Task: estimate the LAK on r2SCAN geometries result for an O atom (bonded to 2 In and 2 Zn; 2.73 Å from the defect) at interstitial H (charge -1; as H on metal; nearest metals Zn at 1.7 Å, Zn at 1.7 Å, Ga at 2.2 Å, In at 2.8 Å and In at 3.0 Å) in amorphous InGaZnO₄ (remark: such values missed their lab check; a learned potential made the glass; usually not the lowest form at this charge; the sign means little, as η is near 1).
Answer: ¹⁷O quadrupolar coupling constant C_Q 2.50 MHz